Formula, System, Theory, Remark, ¹⁷O C_Q [MHz], Asymmetry parameter of the nuclear quadrupole interaction
amorphous form of InGaZnO4, "O atom (of a hydroxyl; neighbours In at 2.19 Å (which has 6 O), In at 2.27 Å (5 O); H at 0.981 Å; 0.98 Å from the defect) at interstitial H (charge -1; as a hydroxyl; nearest metals Ga at 2.4 Å, In at 2.5 Å, In at 2.7 Å, In at 2.9 Å and In at 3.1 Å)", LAK on r2SCAN geometries, "such values missed their lab check; a learned potential made the glass; metals trap two of the electrons, and in HSE06 such forms are almost never as stable as charge +1; includes a lasting rearrangement of the glass", -5.81, 0.43